I2BrCl (Cmc21) by r2SCAN+rVV10 -> average QTAIM charge of I 0.35 e, average QTAIM charge of Br -0.30 e, average QTAIM charge of Cl -0.41 e
Cs4CaMg3F12 (R-3m) by r2SCAN -> average QTAIM charge of Cs 0.92 e, average QTAIM charge of Ca 1.68 e, average QTAIM charge of Mg 1.79 e, average QTAIM charge of F -0.89 e
Ho2CoGe2 (C2/m) by r2SCAN -> average QTAIM charge of Ho 1.48 e, average QTAIM charge of Co -0.51 e, average QTAIM charge of Ge -1.22 e
C7H10NO6P (P-1) by r2SCAN+rVV10 -> average QTAIM charge of C 0.27 e, average QTAIM charge of H 0.39 e, average QTAIM charge of P 3.87 e, average QTAIM charge of O -1.41 e, average QTAIM charge of N -1.20 e
Zr3Pd4As4 (Pm) by r2SCAN -> average QTAIM charge of Zr 1.68 e, average QTAIM charge of Pd -0.46 e, average QTAIM charge of As -0.80 e
ytterbium oxysulfide (P-3m1) by r2SCAN -> average QTAIM charge of Yb 2.07 e, average QTAIM charge of O -1.39 e, average QTAIM charge of S -1.36 e
Cd3Bi2Br2 (P-1) by r2SCAN+rVV10 -> average QTAIM charge of Cd 0.49 e, average QTAIM charge of Bi -0.15 e, average QTAIM charge of Br -0.59 e
Rb2AuF (Pnma) by r2SCAN+rVV10 -> average QTAIM charge of Rb 0.83 e, average QTAIM charge of Au -0.78 e, average QTAIM charge of F -0.88 e
C6H20N2O8P2 (P21/c) by r2SCAN+rVV10 -> average QTAIM charge of C 0.11 e, average QTAIM charge of H 0.30 e, average QTAIM charge of P 3.87 e, average QTAIM charge of O -1.52 e, average QTAIM charge of N -1.18 e
CuSeF6 (P-1) by r2SCAN+U -> average QTAIM charge of Cu 1.50 e, average QTAIM charge of Se 2.40 e, average QTAIM charge of F -0.65 e
caesium ozonide (P21/c) by r2SCAN -> average QTAIM charge of Cs 0.90 e, average QTAIM charge of O -0.30 e
TlMnSnBr5 (C2/c) by r2SCAN+U+rVV10 -> average QTAIM charge of Tl 0.73 e, average QTAIM charge of Mn 1.31 e, average QTAIM charge of Sn 1.22 e, average QTAIM charge of Br -0.65 e
MoCr2Ge (P42/mmc) by r2SCAN -> average QTAIM charge of Mo 0.04 e, average QTAIM charge of Cr 0.41 e, average QTAIM charge of Ge -0.87 e
Sc3CuZn2 (Cmmm) by r2SCAN -> average QTAIM charge of Sc 1.47 e, average QTAIM charge of Cu -1.61 e, average QTAIM charge of Zn -1.40 e
Mn6O7F5 (P1) by r2SCAN+U -> average QTAIM charge of Mn 1.93 e, average QTAIM charge of O -1.11 e, average QTAIM charge of F -0.77 e
Mg5Rh2 (P63/mmc) by r2SCAN -> average QTAIM charge of Mg 1.45 e, average QTAIM charge of Rh -3.63 e
Rb3ZnCl6 (Cmc21) by r2SCAN+rVV10 -> average QTAIM charge of Rb 0.88 e, average QTAIM charge of Zn 1.16 e, average QTAIM charge of Cl -0.63 e
Dy5Ge3B (P63/mcm) by r2SCAN -> average QTAIM charge of Dy 1.46 e, average QTAIM charge of Ge -1.87 e, average QTAIM charge of B -1.69 e
YSc2Pt9 (P4/mmm) by r2SCAN -> average QTAIM charge of Y 1.79 e, average QTAIM charge of Sc 1.72 e, average QTAIM charge of Pt -0.58 e
Ca2RuNbO6 (P21/m) by r2SCAN -> average QTAIM charge of Ca 1.60 e, average QTAIM charge of Ru 1.57 e, average QTAIM charge of Nb 2.78 e, average QTAIM charge of O -1.26 e
Ag4MgMo2Te8O24 (P1) by r2SCAN+U -> average QTAIM charge of Ag 0.67 e, average QTAIM charge of Mg 1.77 e, average QTAIM charge of Mo 2.66 e, average QTAIM charge of Te 2.38 e, average QTAIM charge of O -1.20 e
Hf7ZrO16 (P1) by r2SCAN -> average QTAIM charge of Hf 2.74 e, average QTAIM charge of Zr 2.70 e, average QTAIM charge of O -1.37 e
Na4Sn3F10 (C2/c) by r2SCAN -> average QTAIM charge of Na 0.91 e, average QTAIM charge of Sn 1.52 e, average QTAIM charge of F -0.82 e
PtAu2Zn6 (Fmmm) by r2SCAN -> average QTAIM charge of Pt -0.97 e, average QTAIM charge of Au -0.78 e, average QTAIM charge of Zn 0.42 e
La4Sb3 (I-43d) by r2SCAN+rVV10 -> average QTAIM charge of La 1.32 e, average QTAIM charge of Sb -1.76 e
Ni2InSe2S (Cc) by r2SCAN -> average QTAIM charge of Ni 0.58 e, average QTAIM charge of In 1.12 e, average QTAIM charge of Se -0.69 e, average QTAIM charge of S -0.89 e
Y2Ni3IrSi4 (P-4m2) by r2SCAN -> average QTAIM charge of Y 1.74 e, average QTAIM charge of Ni -0.81 e, average QTAIM charge of Ir -1.95 e, average QTAIM charge of Si 0.22 e
ScMg5Pd6 (P2/m) by r2SCAN -> average QTAIM charge of Sc 1.62 e, average QTAIM charge of Mg 1.58 e, average QTAIM charge of Pd -1.59 e
Ba9Nb2O(CN2)N8 (P-1) by r2SCAN -> average QTAIM charge of Ba 1.40 e, average QTAIM charge of Nb 2.16 e, average QTAIM charge of C 1.59 e, average QTAIM charge of O -1.47 e, average QTAIM charge of N -1.71 e
La2Ni3PtGe4 (P-4m2) by r2SCAN -> average QTAIM charge of La 1.55 e, average QTAIM charge of Ni -0.36 e, average QTAIM charge of Pt -1.08 e, average QTAIM charge of Ge -0.23 e
Mg2InSn2 (P4/mbm) by r2SCAN -> average QTAIM charge of Mg 1.48 e, average QTAIM charge of In 0.05 e, average QTAIM charge of Sn -1.50 e
Y3UO7 (Cmcm) by r2SCAN+U -> average QTAIM charge of Y 2.26 e, average QTAIM charge of U 2.78 e, average QTAIM charge of O -1.37 e